{"formula": "YScIrNi", "sg": "F-43m", "xc": "HSE", "calculated band-gap energy [eV]": 0.00}
{"formula": "NaZnAs", "sg": "P-6m2", "xc": "GGA-PBEsol", "ΔH_f [eV atom⁻¹]": -0.35}
{"formula": "NiO2F", "sg": "C2221", "xc": "HSE", "frequency of the lowest Γ-point optical mode (negative values denote imaginary frequencies) [cm-1]": 112.8}
{"formula": "ordered LaP0.5As0.5", "sg": "R-3m", "xc": "GGA-PBEsol", "near-Fermi-level density of states (DOS, window half-width ≈ 0.2 eV) [states/eV per atom]": 0.126, "G_H [GPa]": 44.11, "modulus of elasticity (Hill average) [GPa]": 110.5, "single-crystal elastic constant C11 [GPa]": 129.9, "single-crystal elastic constant C12 [GPa]": 39.40, "single-crystal elastic constant C13 [GPa]": 54.28}
{"formula": "cubic InP", "sg": "F-43m", "case": "+2.4% shear strain between [110] and [001]", "xc": "HSE", "calculated band-gap energy [eV]": 1.30, "observed": "unstrained InP (F-43m): band gap = 1.35 eV (300 K)"}
{"formula": "Nb2Se", "sg": "P4/nmm", "xc": "HSE12+SOC", "near-Fermi-level density of states (DOS, window half-width ≈ 0.2 eV) [states/eV per atom]": 0.495}
{"formula": "ZrWN", "sg": "P31m", "case": "on the lattice of TiWN", "xc": "HSEsol", "near-Fermi-level density of states (DOS, window half-width ≈ 0.2 eV) [states/eV per atom]": 0.224}
{"formula": "Ga2AlN3", "sg": "I-4m2", "case": "-0.8% uniaxial strain along [110]", "xc": "GGA-PBEsol", "frequency of the lowest Γ-point optical mode (negative values denote imaginary frequencies) [cm-1]": 171.9, "average lattice thermal conductivity at room temperature [W m-1 K-1]": 115.6, "κ_lat ⊥ c at room temperature [W m-1 K-1]": 132.5, "lattice thermal conductivity (κ_xx + κ_yy + κ_zz)/3 at room temperature with one isotope per element [W m-1 K-1]": 126.2}
{"formula": "Pd3Ag", "sg": "Pm-3m", "xc": "HSE", "frequency of the lowest Γ-point optical mode (negative values denote imaginary frequencies) [cm-1]": 139.6}
{"formula": "MgSc2SeSTe2", "sg": "P1", "xc": "GGA-PBEsol", "hole conductivity effective mass (directional harmonic mean) [m_0]": 1.536, "G_H [GPa]": 6.85, "modulus of elasticity (Hill average) [GPa]": 18.48, "Poisson's ratio (Hill)": 0.349, "speed of sound (longitudinal, polycrystalline) [km/s]": 2.837}
{"formula": "WPtS3Se", "sg": "Cm", "xc": "r²SCAN", "remark": "doubtful: it includes the strain energy of another functional's geometry", "ΔH_f [eV atom⁻¹]": -0.35}
{"formula": "IrAlS", "sg": "Pmn21", "case": "on the lattice of IrGaS", "xc": "rVV10", "calculated E_g^dir [eV]": 0.933}
{"formula": "anticotunnite Li2O", "case": "+2.4% biaxial strain in the (001) plane", "xc": "HSE06+BSE", "binding energy of the lowest Q = 0 exciton [eV]": 0.925, "lowest optically allowed excitonic transition energy [eV]": 6.316, "refractive index at 589 nm including excitonic effects": 1.816, "observed": "unstrained Li2O (cubic, Fm-3m): refractive index = 1.644 (at 589 nm, 298 K)"}
{"formula": "Y3Cu2Ag", "sg": "P4/mmm", "case": "on the lattice of Y3Au2Ag", "xc": "GGA-PBEsol", "electron-phonon resistivity at 300 K [μΩ-cm]": 27.5}
{"formula": "SrRhIrGe2", "sg": "I-4m2", "xc": "GGA-PBEsol", "ab-plane ρ × λ [10⁻¹⁶ Ω m²]": 26.42, "ρλ product along [001] [10⁻¹⁶ Ω m²]": 15.35, "Poisson's ratio (Hill)": 0.233, "speed of sound (longitudinal, polycrystalline) [km/s]": 4.556, "polycrystalline transverse sound velocity [km/s]": 2.688, "Debye temperature from elastic constants [K]": 334.8}
{"formula": "Ta2Ru", "sg": "I4/mmm", "xc": "PET-MAD-S 1.6 (machine-learned potential)", "ΔH_f [eV atom⁻¹]": -0.32}
{"formula": "BaPb3Se4", "sg": "Cmmm", "xc": "GGA-PBEsol", "Debye temperature from elastic constants [K]": 197.2}
{"formula": "SnWS4", "sg": "Cm", "xc": "HSE", "calculated band-gap energy [eV]": 0.00}
{"formula": "WNbSi", "sg": "Pmmn", "xc": "GGA-PBEsol", "remark": "without LO-TO splitting", "maximum zone-center phonon frequency (no LO-TO splitting) [cm-1]": 396}
{"formula": "ScSb3SeTe5", "sg": "R3m", "xc": "optB88-vdW", "remark": "doubtful: it includes the strain energy of another functional's geometry", "ΔH_f [eV atom⁻¹]": -0.44}
{"formula": "Sn3S4Se2", "sg": "C2/m", "case": "-1.5% uniaxial strain along [010]", "xc": "rVV10", "atomic volume [Å³/atom]": 24.8}
{"formula": "TaVCN", "sg": "Imm2", "xc": "MACE-MPA-0 (machine-learned potential)", "remark": "without LO-TO splitting", "maximum zone-center phonon frequency (no LO-TO splitting) [cm-1]": 497}
{"formula": "CdZn3Te4", "sg": "P-4m2", "case": "-0.8% biaxial strain in the (001) plane", "xc": "GGA-PBEsol", "remark": "doubtful", "total (electronic + ionic) dielectric constant": 11.6}
{"formula": "In3GaAsPSb2", "sg": "Cm", "xc": "GGA-PBEsol", "remark": "without LO-TO splitting", "maximum zone-center phonon frequency (no LO-TO splitting) [cm-1]": 328}
{"formula": "Mg2ScAu", "sg": "F-43m", "xc": "HSE", "bulk modulus K [GPa]": 71}
{"formula": "Hf2TiSnS4Se4", "sg": "C2/m", "xc": "rVV10", "remark": "doubtful: it relaxed to a cell whose proportions differ from the given one's by over 8%", "near-Fermi-level density of states (DOS, window half-width ≈ 0.4 eV) [states/eV per atom]": 0.206, "G_H [GPa]": 21.05, "modulus of elasticity (Hill average) [GPa]": 53.30, "highest phonon frequency at q = 0 for the cell used in the calculation [cm-1]": 313.3, "enthalpy of mixing ΔH_mix from the P-3m1 end members HfTiS2Se2 and HfSnS2Se2 [meV/atom]": 17.64, "Poisson's ratio (Hill)": 0.266}
{"formula": "Ac4N2Se3", "sg": "C2/m", "xc": "AM05", "remark": "doubtful", "hole conductivity effective mass (directional harmonic mean) [m_0]": 1.287}
{"formula": "BaSrAg2P2", "sg": "P-3m1", "case": "-1.2% biaxial strain in the (0001) plane", "xc": "N12", "remark": "without LO-TO splitting", "maximum zone-center phonon frequency (no LO-TO splitting) [cm-1]": 261}
{"formula": "Hf3Nb3Au2", "sg": "R32", "xc": "PET-OMAD-S (machine-learned potential)", "atomic volume [Å³/atom]": 18.5}
{"formula": "RbCsCd2As2", "sg": "P-3m1", "case": "on the lattice of RbCsZn2As2", "xc": "r²SCAN", "nearest-neighbor distance averaged over all atoms [Å]": 2.876, "average of the 3 shortest interatomic distances from the Cd site [Å]": 2.448}
{"formula": "W3P", "sg": "Pm-3n", "xc": "PET-MAD-S 1.6 (machine-learned potential)", "ΔH_f [eV atom⁻¹]": 0.17}
{"formula": "Ga2GeSe", "sg": "I-42d", "xc": "GGA-PBEsol", "ΔH_f [eV atom⁻¹]": -0.27}